Simulation summary

Task: estimate the r²SCAN on HSE06 geometries result for a defect pair of a H interstitial defect and a Si monovacancy in sinoite (Si$_2$N$_2$O) (charge -2, spin 1/2, about C1 symmetry, nucleus: N with 2 Si at 1.69 to 1.70 Å, with the most spin).
Answer: ¹⁴N quadrupole coupling constant e²qQ/h 4.76 MHz and Voronoi spin population of the atom 0.740 electrons

Task: estimate the r²SCAN on HSE06 geometries result for a defect pair of a H interstitial defect and P substituting for Si in β-Si$_3$N$_4$ (charge +1, spin 1/2, about C1 symmetry, nucleus: N with 3 Si at 1.73 to 1.75 Å, 2.75 Å from the atom with the most spin) (remark: this charge is never the stable one).
Answer: ¹⁴N quadrupole coupling constant e²qQ/h -2.31 MHz and Voronoi spin population of the atom 0.013 electrons

Q: What does r²SCAN on HSE06 geometries give for a N-on-Al antisite defect in AlN (charge +1, spin 1/2, about Cs symmetry, nucleus: N with 3 N at 1.44 to 1.45 Å, part of the defect and with the most spin)?
A: The ¹⁴N quadrupole coupling constant e²qQ/h is -5.05 MHz and the Voronoi spin population of the atom is 0.515 electrons.

Q: What does r²SCAN on HSE06 geometries give for interstitial F next to interstitial F in wurtzite GaN in P63mc (charge -1, spin 1/2, about Cs symmetry, nucleus: N with 4 Ga at 1.92 to 1.97 Å, 2.76 Å from the atom with the most spin)?
A: The ¹⁴N quadrupole coupling constant e²qQ/h is -0.65 MHz and the Voronoi spin population of the atom is 0.016 electrons.

Q: What does r²SCAN on HSE06 geometries give for a H interstitial defect in c-BN (charge 0, spin 1/2, about C3v symmetry, nucleus: N with 4 B at 1.51 to 1.57 Å, 1.51 Å from the atom with the most spin, mean of 3 alike)?
A: The ¹⁴N quadrupole coupling constant e²qQ/h is 0.78 MHz and the Voronoi spin population of the atom is 0.011 electrons.